Simulation summary

1. WC-type NbN in P-6m2, (11-20) surface, 8.8 Å film: PBE (remark: doubtful: it includes the strain energy of another functional's geometry) specific surface energy 2.90 J/m2
2. (0 1 0) ordered NbAs0.5P0.5 surface in Imm2, #44, film 5.1 angstroms in thickness: LDA specific surface energy 2.92 J/m2
3. (10-10) ordered Sc0.5In0.5N surface in R-3m, #166, film 5.6 angstroms in thickness: PET-OMat-S (machine-learned potential) specific surface energy 2.22 J/m2
4. FePd intermetallic in R-3m, #166, (11-20) surface plane, film 5.4 angstroms in thickness: SevenNet-l3i5 (machine-learned potential) specific surface energy 1.59 J/m2
5. AuIn2Sn2 intermetallic in C2/m, #12, (0 0 1) surface plane, film 19.1 angstroms in thickness: PBE specific surface energy 0.33 J/m2
6. ruthenium palladium silicide RuPdSi4 in R-3m, #166, (11-20) surface plane, film 4.0 angstroms in thickness: r2SCAN (remark: doubtful: it includes the strain energy of another functional's geometry) specific surface energy 1.17 J/m2
7. (10-10) wurtzite HgS surface, film 3.6 angstroms in thickness: r2SCAN specific surface energy 0.17 J/m2
8. (11-20) wurtzite CdS surface, film 10.3 angstroms in thickness: MACE-MPA-0 (machine-learned potential) specific surface energy 0.29 J/m2
9. (1 0 0) YNi2B2C surface in I4/mmm, #139, film 5.3 angstroms in thickness: PBEsol specific surface energy 2.44 J/m2
10. (1 0 1) C16 Zr2Ni surface in I4/mcm, #140, film 4.0 angstroms in thickness: r2SCAN specific surface energy 1.81 J/m2
11. (1 0 0) orthorhombic MgSiN2 surface in Pna2_1, #33, film 8.0 angstroms in thickness: PBE specific surface energy 1.84 J/m2
12. calcium ruthenium oxide CaRuO3 in Pnma, #62, (1 0 0) surface plane, film 8.3 angstroms in thickness: SevenNet-0 (machine-learned potential) specific surface energy 1.02 J/m2
13. (0 1 0) TiGeO4 surface in Cmmm, #65, film 16.3 angstroms in thickness: PBE specific surface energy 0.83 J/m2
14. Hf2Zr2AuCu intermetallic in C2/m, #12, (1 0 0) surface plane, film 22.5 angstroms in thickness: PBEsol specific surface energy 2.50 J/m2
15. (0 0 1) MnP-type PtGe surface in Pnma, #62, film 9.1 angstroms in thickness: AM05 (remark: doubtful: it includes the strain energy of another functional's geometry) specific surface energy 1.47 J/m2
16. (0001) alpha-Rh2O3 surface, film 9.3 angstroms in thickness: PET-OMat-S+D3(BJ) (machine-learned potential) specific surface energy 1.66 J/m2
17. Ta3CN2 in Amm2, (010) surface, 18.3 Å film: PBE (remark: doubtful: it includes the strain energy of another functional's geometry) specific surface energy 3.18 J/m2
18. (11-20) ordered Ga0.5Al0.5P surface in P3m1, #156, film 5.8 angstroms in thickness: CHGNet 0.3.0 (machine-learned potential) specific surface energy 0.49 J/m2
19. (1 0 0) D022-TiGa3 surface in I4/mmm, #139, film 3.7 angstroms in thickness: PBEsol specific surface energy 1.64 J/m2
20. (1 1 0) D03 Fe3Ga surface, film 8.0 angstroms in thickness: MACE-MPA-0 (machine-learned potential) specific surface energy 1.87 J/m2
21. (0 0 1) ordered Hf0.5Ti0.5O2 surface in C2/m, #12, film 21.7 angstroms in thickness: MACE-MPA-0 (machine-learned potential) specific surface energy 0.86 J/m2
22. Sc2TiSiO7 in Cm, (010) surface, 8.7 Å film: PBE (remark: doubtful: it includes the strain energy of another functional's geometry) specific surface energy 1.25 J/m2
23. (10-10) ordered Sc0.5Al0.5N surface in R-3m, #166, film 5.3 angstroms in thickness: PBE (remark: doubtful: it includes the strain energy of another functional's geometry) specific surface energy 2.59 J/m2
24. (0 0 1) B20 MnSi surface, film 4.5 angstroms in thickness: PET-OMat-S (machine-learned potential) specific surface energy 2.02 J/m2